According to r²SCAN, RuCeAsO in P4/nmm has a number of 4s electrons per arsenic atom in filled states of 1.5, an arsenic 4s band centre (filled states only, Fermi level at zero) of -11.78 eV, a number of 4p electrons per arsenic atom in filled states of 3.4, an arsenic 4p band centre (filled states only, Fermi level at zero) of -4.03 eV, a number of 2p electrons per oxygen atom in filled states of 4.7 and an oxygen 2p band centre (filled states only, Fermi level at zero) of -4.64 eV. At the r²SCAN level, La3Ru2Pd2Ge4 in Immm shows a number of 5d electrons per lanthanum atom in filled states of 1.9, a lanthanum 5d band centre (filled states only, Fermi level at zero) of -2.49 eV, a number of 4f electrons per lanthanum atom in filled states of 0.2, a lanthanum 4f band centre (filled states only, Fermi level at zero) of -1.74 eV, a number of 4d electrons per ruthenium atom in filled states of 7.5 and a ruthenium 4d band centre (filled states only, Fermi level at zero) of -2.20 eV. At the r2SCAN+rVV10 level, C20H18O2 in P-1 shows a number of 2p electrons per carbon atom in filled states of 2.8, an occupied C 2p band centre relative to the VBM of -4.29 eV, a number of 1s electrons per hydrogen atom in filled states of 0.7, an occupied H 1s band centre relative to the VBM of -5.13 eV, a number of 2p electrons per oxygen atom in filled states of 4.6 and an occupied O 2p band centre relative to the VBM of -3.70 eV. At the r2SCAN+rVV10 level, Rh2AsTe in P4mm shows a number of 5s electrons per tellurium atom in filled states of 1.8, a tellurium 5s band centre (filled states only, Fermi level at zero) of -12.40 eV, a number of 5p electrons per tellurium atom in filled states of 3.9 and a tellurium 5p band centre (filled states only, Fermi level at zero) of -4.36 eV. According to r2SCAN+U, Na2U(PO4)2 in P-3 has a number of 6d electrons per uranium atom in filled states of 1.3, an occupied U 6d band centre relative to the VBM of -5.46 eV, a number of 5f electrons per uranium atom in filled states of 2.7, an occupied U 5f band centre relative to the VBM of -0.82 eV, a number of 3p electrons per phosphorus atom in filled states of 1.1 and an occupied P 3p band centre relative to the VBM of -6.31 eV. According to r²SCAN, the hafnium zirconium aluminum antimonide Hf3Zr3AlSb2 in P-62m has a number of 5s electrons per antimony atom in filled states of 1.4, an antimony 5s band centre (filled states only, Fermi level at zero) of -10.35 eV, a number of 5p electrons per antimony atom in filled states of 3.7 and an antimony 5p band centre (filled states only, Fermi level at zero) of -3.67 eV. According to r²SCAN, Sc2Pd8Au in C2/m has a number of 3d electrons per scandium atom in filled states of 1.6, a scandium 3d band centre (filled states only, Fermi level at zero) of -2.84 eV, a number of 4d electrons per palladium atom in filled states of 9.4, a palladium 4d band centre (filled states only, Fermi level at zero) of -2.76 eV, a number of 5d electrons per gold atom in filled states of 9.7 and a gold 5d band centre (filled states only, Fermi level at zero) of -4.24 eV. At the r²SCAN level, the titanium palladium phosphide TiPdP in P-62m shows a number of 3d electrons per titanium atom in filled states of 3.0, a titanium 3d band centre (filled states only, Fermi level at zero) of -2.29 eV, a number of 4d electrons per palladium atom in filled states of 9.0, a palladium 4d band centre (filled states only, Fermi level at zero) of -4.52 eV, a number of 3p electrons per phosphorus atom in filled states of 3.9 and a phosphorus 3p band centre (filled states only, Fermi level at zero) of -5.02 eV. At the r²SCAN level, intermetallic CuAuZn4 in C2/m shows a number of 3d electrons per copper atom in filled states of 9.8, a copper 3d band centre (filled states only, Fermi level at zero) of -3.14 eV, a number of 5d electrons per gold atom in filled states of 9.8, a gold 5d band centre (filled states only, Fermi level at zero) of -5.12 eV, a number of 3d electrons per zinc atom in filled states of 10 and a zinc 3d band centre (filled states only, Fermi level at zero) of -7.58 eV. At the r²SCAN level, NiPd6Zn5 in Cmmm shows a number of 3d electrons per nickel atom in filled states of 8.8, a nickel 3d band centre (filled states only, Fermi level at zero) of -1.60 eV, a number of 4d electrons per palladium atom in filled states of 9.5, a palladium 4d band centre (filled states only, Fermi level at zero) of -3.25 eV, a number of 3d electrons per zinc atom in filled states of 10 and a zinc 3d band centre (filled states only, Fermi level at zero) of -7.40 eV. According to r²SCAN, ScZrSn in P4/nmm has a number of 3d electrons per scandium atom in filled states of 1.7, a scandium 3d band centre (filled states only, Fermi level at zero) of -1.57 eV, a number of 4d electrons per zirconium atom in filled states of 3.2, a zirconium 4d band centre (filled states only, Fermi level at zero) of -1.39 eV, a number of 5s electrons per tin atom in filled states of 1.4 and a tin 5s band centre (filled states only, Fermi level at zero) of -7.68 eV. According to r²SCAN, FeNi5Pt6 in Cmmm has a number of 3d electrons per iron atom in filled states of 6.4, an iron 3d band centre (filled states only, Fermi level at zero) of -3.84 eV, a number of 3d electrons per nickel atom in filled states of 8.7, a nickel 3d band centre (filled states only, Fermi level at zero) of -2.07 eV, a number of 5d electrons per platinum atom in filled states of 9.0 and a platinum 5d band centre (filled states only, Fermi level at zero) of -3.73 eV. At the r²SCAN level, intermetallic YNi2Ga3 in P6/mmm shows a number of 4p electrons per gallium atom in filled states of 2.4 and a gallium 4p band centre (filled states only, Fermi level at zero) of -3.83 eV. According to r²SCAN, intermetallic Ba3In2Ga2 in C2/m has a number of 4s electrons per gallium atom in filled states of 1.2, a gallium 4s band centre (filled states only, Fermi level at zero) of -6.17 eV, a number of 4p electrons per gallium atom in filled states of 2.6 and a gallium 4p band centre (filled states only, Fermi level at zero) of -2.05 eV. At the r²SCAN level, intermetallic SrLaAu3 in Cmcm shows a number of 5d electrons per lanthanum atom in filled states of 2.2, a lanthanum 5d band centre (filled states only, Fermi level at zero) of -2.60 eV, a number of 4f electrons per lanthanum atom in filled states of 0.2, a lanthanum 4f band centre (filled states only, Fermi level at zero) of -2.62 eV, a number of 5d electrons per gold atom in filled states of 9.7 and a gold 5d band centre (filled states only, Fermi level at zero) of -4.76 eV. At the r²SCAN level, intermetallic Ca3Ni4Ga4 in I-43m shows a number of 3d electrons per nickel atom in filled states of 8.9, a nickel 3d band centre (filled states only, Fermi level at zero) of -1.99 eV, a number of 4s electrons per gallium atom in filled states of 1.5, a gallium 4s band centre (filled states only, Fermi level at zero) of -6.50 eV, a number of 4p electrons per gallium atom in filled states of 2.7 and a gallium 4p band centre (filled states only, Fermi level at zero) of -2.43 eV. At the r²SCAN level, intermetallic La2Rh2Cu in Immm shows a number of 5d electrons per lanthanum atom in filled states of 2.2, a lanthanum 5d band centre (filled states only, Fermi level at zero) of -2.53 eV, a number of 4f electrons per lanthanum atom in filled states of 0.2, a lanthanum 4f band centre (filled states only, Fermi level at zero) of -2.10 eV, a number of 4d electrons per rhodium atom in filled states of 8.4 and a rhodium 4d band centre (filled states only, Fermi level at zero) of -2.46 eV. At the r²SCAN level, Ca2Pt3AlSi4 in P-4m2 shows a number of 5d electrons per platinum atom in filled states of 9.0, a platinum 5d band centre (filled states only, Fermi level at zero) of -4.37 eV, a number of 3p electrons per aluminum atom in filled states of 2.3, an aluminum 3p band centre (filled states only, Fermi level at zero) of -4.51 eV, a number of 3p electrons per silicon atom in filled states of 3.1 and a silicon 3p band centre (filled states only, Fermi level at zero) of -3.82 eV. According to r²SCAN, WNi14Ge in P4/mmm has a number of 4p electrons per germanium atom in filled states of 3.2 and a germanium 4p band centre (filled states only, Fermi level at zero) of -5.11 eV. At the r²SCAN level, Sc5GeTe4 in I4/m shows a number of 5s electrons per tellurium atom in filled states of 1.7, a tellurium 5s band centre (filled states only, Fermi level at zero) of -12.69 eV, a number of 5p electrons per tellurium atom in filled states of 4.7 and a tellurium 5p band centre (filled states only, Fermi level at zero) of -4.35 eV. At the r²SCAN level, VFe6Si in P4/mmm shows a number of 3d electrons per vanadium atom in filled states of 3.9, a vanadium 3d band centre (filled states only, Fermi level at zero) of -2.69 eV, a number of 3d electrons per iron atom in filled states of 6.8, an iron 3d band centre (filled states only, Fermi level at zero) of -2.64 eV, a number of 3p electrons per silicon atom in filled states of 3.3 and a silicon 3p band centre (filled states only, Fermi level at zero) of -4.58 eV. At the r²SCAN level, the cerium neptunium nitride CeNpN3 in Pnma shows a number of 5f electrons per neptunium atom in filled states of 3.8, a neptunium 5f band centre (filled states only, Fermi level at zero) of -2.25 eV, a number of 2p electrons per nitrogen atom in filled states of 3.7 and a nitrogen 2p band centre (filled states only, Fermi level at zero) of -3.28 eV. According to r²SCAN, intermetallic CuAl in Pm-3m has a number of 3d electrons per copper atom in filled states of 9.7, a copper 3d band centre (filled states only, Fermi level at zero) of -4.70 eV, a number of 3p electrons per aluminum atom in filled states of 2.5 and an aluminum 3p band centre (filled states only, Fermi level at zero) of -5.05 eV. At the r2SCAN+rVV10 level, RhTe6Cl3 in R-3c shows a number of 4d electrons per rhodium atom in filled states of 8.3, an occupied Rh 4d band centre relative to the VBM of -2.48 eV, a number of 5s electrons per tellurium atom in filled states of 1.9, an occupied Te 5s band centre relative to the VBM of -11.12 eV, a number of 5p electrons per tellurium atom in filled states of 3.8 and an occupied Te 5p band centre relative to the VBM of -3.10 eV. According to r2SCAN+rVV10, SrLa5Bi6 in C2/m has a number of 5d electrons per lanthanum atom in filled states of 2.0, a number of 4f electrons per lanthanum atom in filled states of 0.1, a lanthanum 4f band centre (filled states only, Fermi level at zero) of -0.68 eV, a number of 6s electrons per bismuth atom in filled states of 1.7, a bismuth 6s band centre (filled states only, Fermi level at zero) of -9.75 eV and a number of 6p electrons per bismuth atom in filled states of 3.9. According to r²SCAN, intermetallic ScCo2Ni4 in I4/mmm has a number of 3d electrons per scandium atom in filled states of 2.0, a scandium 3d band centre (filled states only, Fermi level at zero) of -2.64 eV, a number of 3d electrons per cobalt atom in filled states of 7.7, a cobalt 3d band centre (filled states only, Fermi level at zero) of -3.08 eV, a number of 3d electrons per nickel atom in filled states of 8.9 and a nickel 3d band centre (filled states only, Fermi level at zero) of -2.15 eV. At the r²SCAN level, Ti2ON2 in P1 shows a number of 3d electrons per titanium atom in filled states of 2.1, an occupied Ti 3d band centre relative to the VBM of -3.24 eV, a number of 2p electrons per oxygen atom in filled states of 4.9, an occupied O 2p band centre relative to the VBM of -4.02 eV, a number of 2p electrons per nitrogen atom in filled states of 4.1 and an occupied N 2p band centre relative to the VBM of -2.50 eV. At the r²SCAN level, the zinc aluminum sulfide Zn2Al2S5 in P21 shows a number of 3d electrons per zinc atom in filled states of 10, an occupied Zn 3d band centre relative to the VBM of -5.92 eV, a number of 3p electrons per aluminum atom in filled states of 1.6, a number of 3p electrons per sulfur atom in filled states of 4.9 and an occupied S 3p band centre relative to the VBM of -2.23 eV. At the r²SCAN level, intermetallic Y3Sc2Rh3 in Cmcm shows a number of 4d electrons per yttrium atom in filled states of 1.9, an yttrium 4d band centre (filled states only, Fermi level at zero) of -2.15 eV, a number of 3d electrons per scandium atom in filled states of 1.8, a scandium 3d band centre (filled states only, Fermi level at zero) of -2.11 eV, a number of 4d electrons per rhodium atom in filled states of 8.5 and a rhodium 4d band centre (filled states only, Fermi level at zero) of -2.69 eV. According to r²SCAN, Sr2IrInC in P4/mmm has a number of 5d electrons per iridium atom in filled states of 7.9, an iridium 5d band centre (filled states only, Fermi level at zero) of -2.60 eV, a number of 5s electrons per indium atom in filled states of 1.6, an indium 5s band centre (filled states only, Fermi level at zero) of -5.43 eV, a number of 5p electrons per indium atom in filled states of 2.5 and an indium 5p band centre (filled states only, Fermi level at zero) of -1.39 eV. According to r2SCAN+rVV10, C2H6O6Zn in P21/c has a number of 3d electrons per zinc atom in filled states of 10, an occupied Zn 3d band centre relative to the VBM of -3.65 eV, a number of 1s electrons per hydrogen atom in filled states of 0.5, an occupied H 1s band centre relative to the VBM of -6.31 eV, a number of 2p electrons per carbon atom in filled states of 2.0 and an occupied C 2p band centre relative to the VBM of -6.01 eV. At the r2SCAN+U level, Fe6O5F7 in C2 shows a number of 3d electrons per iron atom in filled states of 5.7, an occupied Fe 3d band centre relative to the VBM of -6.28 eV, a number of 2p electrons per oxygen atom in filled states of 5.2, an occupied O 2p band centre relative to the VBM of -3.59 eV, a number of 2p electrons per fluorine atom in filled states of 5.7 and an occupied F 2p band centre relative to the VBM of -5.71 eV.